First-principles data

PET-OMat-S (machine-learned potential) run on RbMnBiCl6 (P312) finished: elastic tensor component C44 = 5.45 GPa, Poisson's ratio from the Hill-averaged bulk and shear moduli = 0.325, longitudinal sound speed in the polycrystalline material = 2.598 km s⁻¹, isotropic aggregate V_S = 1.322 km s⁻¹, Debye temperature from elastic constants = 136.6 K
PBEsol run on SrY2H8 (P4/mmm) finished: elastic tensor component C44 = 23.72 GPa, Poisson's ratio from the Hill-averaged bulk and shear moduli = 0.235, longitudinal sound speed in the polycrystalline material = 5.189 km s⁻¹, isotropic aggregate V_S = 3.052 km s⁻¹, Debye temperature from elastic constants = 414.7 K
MACE-MPA-0 (machine-learned potential) run on Ir2PtGe4 (R-3m) finished: elastic tensor component C44 = 51.97 GPa, Poisson's ratio from the Hill-averaged bulk and shear moduli = 0.384, longitudinal sound speed in the polycrystalline material = 4.115 km s⁻¹, isotropic aggregate V_S = 1.784 km s⁻¹, Debye temperature from elastic constants = 232.2 K
MACE-MPA-0 (machine-learned potential) run on Ba2LuTaO6 (P4/mmm) finished: elastic tensor component C44 = 69.91 GPa, Poisson's ratio from the Hill-averaged bulk and shear moduli = 0.250, longitudinal sound speed in the polycrystalline material = 5.599 km s⁻¹, isotropic aggregate V_S = 3.232 km s⁻¹, Debye temperature from elastic constants = 431.2 K
PET-MAD-S 1.6 (machine-learned potential) run on Hg2BeMgTe4 (P3m1) finished: elastic tensor component C44 = 12.74 GPa, Poisson's ratio from the Hill-averaged bulk and shear moduli = 0.338, longitudinal sound speed in the polycrystalline material = 3.132 km s⁻¹, isotropic aggregate V_S = 1.550 km s⁻¹, Debye temperature from elastic constants = 163.4 K
r2SCAN run on MnMoTa2 (Fm-3m) finished: elastic tensor component C44 = 80.85 GPa, Poisson's ratio from the Hill-averaged bulk and shear moduli = 0.315, longitudinal sound speed in the polycrystalline material = 5.246 km s⁻¹, isotropic aggregate V_S = 2.726 km s⁻¹, Debye temperature from elastic constants = 364.4 K
PET-OMat-S (machine-learned potential) run on Mn2FePd9 (P-3m1) finished: elastic tensor component C44 = 49.65 GPa, Poisson's ratio from the Hill-averaged bulk and shear moduli = 0.329, longitudinal sound speed in the polycrystalline material = 4.659 km s⁻¹, isotropic aggregate V_S = 2.351 km s⁻¹, Debye temperature from elastic constants = 318.7 K
PET-OMat-S (machine-learned potential) run on CdZnRb2As2 (P-4m2) finished: elastic tensor component C44 = 8.27 GPa, Poisson's ratio from the Hill-averaged bulk and shear moduli = 0.261, longitudinal sound speed in the polycrystalline material = 2.753 km s⁻¹, isotropic aggregate V_S = 1.565 km s⁻¹, Debye temperature from elastic constants = 168.2 K
PET-OMat-S (machine-learned potential) run on Co4Mn2GeSb (P4/mmm) finished: elastic tensor component C44 = 115.9 GPa, Poisson's ratio from the Hill-averaged bulk and shear moduli = 0.296, longitudinal sound speed in the polycrystalline material = 5.642 km s⁻¹, isotropic aggregate V_S = 3.037 km s⁻¹, Debye temperature from elastic constants = 432.8 K
PET-OMAD-S (machine-learned potential) run on PbTi4SiC2 (P-6m2) finished: elastic tensor component C44 = 91.18 GPa, Poisson's ratio from the Hill-averaged bulk and shear moduli = 0.240, longitudinal sound speed in the polycrystalline material = 6.221 km s⁻¹, isotropic aggregate V_S = 3.638 km s⁻¹, Debye temperature from elastic constants = 499.4 K
SevenNet-0 (machine-learned potential) run on BiLi3O4 (I4/mmm) finished: elastic tensor component C44 = 59.53 GPa, Poisson's ratio from the Hill-averaged bulk and shear moduli = 0.185, longitudinal sound speed in the polycrystalline material = 5.287 km s⁻¹, isotropic aggregate V_S = 3.286 km s⁻¹, Debye temperature from elastic constants = 492.6 K
MACE-MPA-0 (machine-learned potential) run on PuFe3B2 (P6/mmm) finished: elastic tensor component C44 = 134.2 GPa, Poisson's ratio from the Hill-averaged bulk and shear moduli = 0.301, longitudinal sound speed in the polycrystalline material = 5.839 km s⁻¹, isotropic aggregate V_S = 3.113 km s⁻¹, Debye temperature from elastic constants = 464.5 K
PET-MAD-S 1.6 (machine-learned potential) run on Hf2Se (P6_3/mmc) finished: elastic tensor component C44 = 89.17 GPa, Poisson's ratio from the Hill-averaged bulk and shear moduli = 0.245, longitudinal sound speed in the polycrystalline material = 4.019 km s⁻¹, isotropic aggregate V_S = 2.335 km s⁻¹, Debye temperature from elastic constants = 280.2 K
MACE-MPA-0 (machine-learned potential) run on GaAl2P2As (I4mm) finished: elastic tensor component C44 = 37.43 GPa, Poisson's ratio from the Hill-averaged bulk and shear moduli = 0.291, longitudinal sound speed in the polycrystalline material = 6.088 km s⁻¹, isotropic aggregate V_S = 3.303 km s⁻¹, Debye temperature from elastic constants = 425.6 K
PET-MAD-S 1.6 (machine-learned potential) run on In2Au4Sr (I4/mmm) finished: elastic tensor component C44 = 5.98 GPa, Poisson's ratio from the Hill-averaged bulk and shear moduli = 0.409, longitudinal sound speed in the polycrystalline material = 2.760 km s⁻¹, isotropic aggregate V_S = 1.085 km s⁻¹, Debye temperature from elastic constants = 131.5 K
PET-OMat-S (machine-learned potential) run on Au2Sc3Mg (P4/mmm) finished: elastic tensor component C44 = 43.86 GPa, Poisson's ratio from the Hill-averaged bulk and shear moduli = 0.330, longitudinal sound speed in the polycrystalline material = 3.746 km s⁻¹, isotropic aggregate V_S = 1.886 km s⁻¹, Debye temperature from elastic constants = 229.4 K
MACE-MPA-0 (machine-learned potential) run on Cd4HfSc3 (P4/mmm) finished: elastic tensor component C44 = 62.41 GPa, Poisson's ratio from the Hill-averaged bulk and shear moduli = 0.313
SevenNet-l3i5 (machine-learned potential) run on Eu2H3I (P-3m1) finished: elastic tensor component C44 = 19.36 GPa, Poisson's ratio from the Hill-averaged bulk and shear moduli = 0.291, longitudinal sound speed in the polycrystalline material = 3.210 km s⁻¹, isotropic aggregate V_S = 1.741 km s⁻¹, Debye temperature from elastic constants = 217.5 K
MACE-MPA-0 (machine-learned potential) run on AgCu2GaTe4 (I-42m) finished: elastic tensor component C44 = 16.44 GPa, Poisson's ratio from the Hill-averaged bulk and shear moduli = 0.366, longitudinal sound speed in the polycrystalline material = 3.197 km s⁻¹, isotropic aggregate V_S = 1.469 km s⁻¹, Debye temperature from elastic constants = 161.1 K
PET-MAD-S 1.6 (machine-learned potential) run on Mg3SeTe2 (I-4m2) finished: elastic tensor component C44 = 21.02 GPa, Poisson's ratio from the Hill-averaged bulk and shear moduli = 0.332, longitudinal sound speed in the polycrystalline material = 4.027 km s⁻¹, isotropic aggregate V_S = 2.020 km s⁻¹, Debye temperature from elastic constants = 214.5 K
MACE-MPA-0 (machine-learned potential) run on VNb4C3 (P6_3/mmc) finished: elastic tensor component C44 = 60.78 GPa, Poisson's ratio from the Hill-averaged bulk and shear moduli = 0.371, longitudinal sound speed in the polycrystalline material = 6.893 km s⁻¹, isotropic aggregate V_S = 3.118 km s⁻¹, Debye temperature from elastic constants = 444.9 K
r2SCAN run on Bi2In2Ca (P6_3/mmc) finished: elastic tensor component C44 = 18.84 GPa, Poisson's ratio from the Hill-averaged bulk and shear moduli = 0.268, longitudinal sound speed in the polycrystalline material = 3.083 km s⁻¹, isotropic aggregate V_S = 1.737 km s⁻¹, Debye temperature from elastic constants = 176.9 K
r²SCAN+rVV10 run on MoTiS2Te2 (P-6m2) finished: elastic tensor component C44 = 11.05 GPa, Poisson's ratio from the Hill-averaged bulk and shear moduli = 0.268
MACE-MPA-0 (machine-learned potential) run on AlGaNi2Sr (I-4m2) finished: elastic tensor component C44 = 41.18 GPa, Poisson's ratio from the Hill-averaged bulk and shear moduli = 0.301, longitudinal sound speed in the polycrystalline material = 4.412 km s⁻¹, isotropic aggregate V_S = 2.353 km s⁻¹, Debye temperature from elastic constants = 297.5 K